Simulation summary

crystal; symmetry; functional; cell volume per atom [A^3/atom]
La3AcCu2O8; P4mm; r²SCAN+U; 14.7